DFT results

When Al3Co [P4/mmm, #123] (uniaxially strained by +2.4% along [100]) is calculated with PET-OMat-S (machine-learned potential), the atomic volume is 14.4 Å3/atom.